Computed values

otherwise hydrogen-terminated Si(110) surface, reaction SiH4(g) → SiH3* + H* (dissociative adsorption) at two top atoms that surface each other across a trough (bare Si and bare Si), 1.25 nm² cell; transition-state theory on RPBE//r²SCAN+rVV10 (remark: r2SCAN+rVV10 missed its lab check on barriers; a barrierless path may exist); log10 r (r in s⁻¹ per free site), from the gas phase at 1 Torr and 400 °C: 0.7; log10 r (r in s⁻¹ per free site), from the gas phase at 1 Torr and 600 °C: 1.5; log10 r (r in s⁻¹ per free site), from the gas phase at 1 Torr and 800 °C: 2.0; log10 r (r in s⁻¹ per free site), from the gas phase at 1 Torr and 1000 °C: 2.4